DFT results

r²SCAN+rVV10 with independent particles and HSE06's gap run on LiMgN [Pnma] finished: electronic permittivity by independent particles = 4.32, Abbe number = 18.5, spread of the onset of absorption between polarisations = 0.08 eV, limiting solar efficiency of a film 500 nm thick = 0.8 %, absorption coefficient at 589 nm = 0.00 per μm
linear response in PBEsol run on B2 MgAg [Pm-3m] finished: electron-phonon coupling λ = 0.23
r²SCAN run on CsRb2LuF6 [P2_1/c] finished: calculated band gap = 5.85 eV
r²SCAN run on RbSiH3 [R3m] finished: density = 1.87 g/cm³, energy above competing phases = 64 meV/atom, cohesive energy = 2.65 eV/atom
r²SCAN+rVV10 run on TlCa2SbTe4 [Cmmm] finished: density = 5.83 g/cm³, energy above competing phases = 12 meV/atom, cohesive energy = 3.52 eV/atom
r²SCAN+rVV10 run on Ag2ZnCl4 [I-42m] finished: density = 3.86 g/cm³, energy above competing phases = 55 meV/atom, cohesive energy = 2.83 eV/atom
r²SCAN run on ordered K0.5Li0.5AlSb [P3m1] finished: electron effective mass = 0.35 electron masses
r²SCAN run on α′-FeCo finished: shear modulus = 119 GPa, Young's modulus = 297 GPa